DFT results

Crystal & Symmetry & System & Method & Remark & Energy of formation [eV] \\
\hline
In$_4$Mg$_9$ & I4/m, #87 & neutral missing In atom, 39-atom cell, Mg-rich & r²SCAN & doubtful & 0.9 \\
CuPd$_3$Zn$_2$ & P4/mmm, #123 & neutral missing Pd atom (next to 4 Cu, 6 Pd and 4 Zn), 24-atom cell, from the pure elements & r2SCAN-L & doubtful: it includes the strain energy of another functional's geometry & 1.3 \\
Fe$_4$HfPd & F$\bar{4}$3m, #216 & neutral antisite Hf on the Pd sublattice, 24-atom cell, from the pure elements & HSE06 & doubtful: it includes the strain energy of another functional's geometry & 0.5 \\
Hf$_6$RhSn$_2$ & P$\bar{6}$2m, #189 & neutral missing Sn atom, 27-atom cell, from the pure elements & BLYP & doubtful: it includes the strain energy of another functional's geometry & 1.9 \\